Computed values

At the r2SCAN+rVV10 level, cubic HfN(100) on top of rhombohedral SrCN2(01-12) (remark: this method failed a lab check: work of separation) shows an interfacial work of separation of 0.81 J/m2.
According to r2SCAN+rVV10, Li2WS4 (2L) has a normal traction–separation stiffness of 31.0 GPa/nm, an interlayer sliding stiffness of 7.5 GPa/nm and an interlayer gap d_gap (nucleus to nucleus) of 2.783 Å.
At the HSE06+SOC level, the In0.1875Ga0.8125As/Al0.25Ga0.75As interface, coherently strained to (001)-oriented In0.1875Ga0.8125As shows a ΔEc (Al0.25Ga0.75As relative to In0.1875Ga0.8125As) of 0.348 eV, a ΔEv (In0.1875Ga0.8125As relative to Al0.25Ga0.75As) of 0.101 eV, a calculated bandgap of In0.1875Ga0.8125As of 0.981 eV and a calculated bandgap of Al0.25Ga0.75As of 1.430 eV.
According to r2SCAN+rVV10 with HSE06 band edges, the cubic LiI(100)/monoclinic ZrSe3(001) heterojunction has a ΔEv (LiI relative to ZrSe3) of -0.48 eV and a ΔEc (LiI relative to ZrSe3) of 3.53 eV.
At the r2SCAN meta-GGA level, In3Zr on an a-Al2O3 substrate (remark: a learned potential made the glass; this method failed a lab check: effective work function on HfO₂) shows a Φm,eff of 3.971 eV.
According to r2SCAN meta-GGA, W5Si3 deposited on Si(111) has an interface energy of 1.38 J/m2.
According to r2SCAN+rVV10, orthorhombic Si2CN4(100) on top of hexagonal Ru(0001) (remark: an idealized interface; this method failed its lab check) has a static (relaxed-ion) inverse interfacial capacitance of -1.5 m²/F and a static EOT adder with relaxed ions of -0.5 Å.
According to r2SCAN meta-GGA, Ti2N deposited on Ge(110) has an interface energy of 1.50 J/m2.
According to r2SCAN+rVV10 with HSE06 band edges, the rhombohedral SrSn2As2(0001)/orthorhombic NdRhO3(011) interface (remark: this method failed a lab check: a barrier's change between two metals on one substrate; 4f levels left out) has a Schottky barrier height for electrons of 0.97 eV and a Schottky barrier height for holes of 1.29 eV.
According to r2SCAN meta-GGA, MnSi3 on an a-ZrO2 substrate (remark: a learned potential made the glass; this method failed a lab check: effective work function on HfO₂) has a Φm,eff of 3.970 eV.
According to HSE06 hybrid DFT, F interstitial at the Ti(0001)/4H-SiC(0001) interface (at a coverage of 3.05 × 10¹⁴ atoms cm⁻²) (remark: a lone dopant may differ; an idealized interface; the same calculation in r2SCAN failed its lab check on Si and Ge) has an n-SBH shift relative to the undoped interface of 0.00 eV.
According to r2SCAN+rVV10, Ag(111) on Bi2O3(−101) (bismite structure) has an interfacial separation of 2.33 Å.
According to r2SCAN+rVV10, tetragonal PbTiO3(100) on top of zinc-blende AgI(110) has an interfacial work of separation of 0.34 J/m2, a minimum interfacial distance of 2.35 Å and an interface dipole barrier of -0.87 eV.
At the r2SCAN meta-GGA level, crystalline Ta3V on an a-Al2O3 substrate, interfacial oxygen 7 nm⁻² (remark: a learned potential made the glass; this method failed its lab check) shows a Φm,eff of 4.308 eV.
At the r2SCAN+rVV10 level, PtSe2 on In2Se3-tet shows an interface binding energy of 13.10 meV/Å², an interlayer spacing of 3.487 Å and an interfacial dipole step ΔV of 0.053 eV.
According to r2SCAN with HSE06 band edges, LaIr5 deposited on AlGaN2(10-10) (remark: this method failed its lab check) has a Schottky barrier height for electrons of 2.19 eV and a Schottky barrier height for holes of 2.00 eV.
At the r2SCAN+rVV10 with HSE06 band edges level, the tetragonal Zn3P2(001)/tetragonal InGaP2(001) [zincblende (100)] heterojunction shows a ΔEv (Zn3P2 relative to InGaP2) of 0.65 eV and a ΔEc (Zn3P2 relative to InGaP2) of 0.04 eV.
According to r2SCAN+rVV10 with HSE06 band edges, the cubic HfO2(110)/tetragonal Ag4SiO4(111) heterojunction has a ΔEv (HfO2 relative to Ag4SiO4) of -1.69 eV and a ΔEc (HfO2 relative to Ag4SiO4) of 1.95 eV.
At the r2SCAN+rVV10 level, orthorhombic Sn2S3(001) on top of grossite CaAl4O7(100) shows an interfacial work of separation of 0.48 J/m2, a minimum interfacial distance of 2.09 Å and an interface dipole barrier of 1.90 eV.
According to r2SCAN+rVV10, TiN(001) bonded to TiO2(110) (rutile type) has an interfacial separation of 2.06 Å.
According to r2SCAN+rVV10 with dielectric-dependent hybrid r2SCAN band edges, the tetragonal CdZnTe2(001) [zincblende (100)]/cubic CdSe(100) heterojunction, lattice match 3 (remark: not checked against measurements) has a ΔEv (CdZnTe2 relative to CdSe) of 0.82 eV and a ΔEc (CdZnTe2 relative to CdSe) of 0.87 eV.
At the r2SCAN+rVV10 level, cubic RuAl(110) on top of rhombohedral Sb2Te3(0001) (remark: this method failed a lab check: work of separation) shows an interfacial work of separation of 1.43 J/m2.
According to r2SCAN+rVV10 with HSE06 band edges, the tetragonal Sr4P2O(110)/hexagonal CdS(10-10) heterojunction has a ΔEv (Sr4P2O relative to CdS) of 1.85 eV and a ΔEc (Sr4P2O relative to CdS) of 1.56 eV.
According to r2SCAN+rVV10 with HSE06 band edges, R-3m Sb(0001) on Fm-3m K2Se(110) (remark: this method failed a lab check: a barrier's change between two metals on one substrate) has a Schottky barrier height for electrons of 1.38 eV and a Schottky barrier height for holes of 1.58 eV.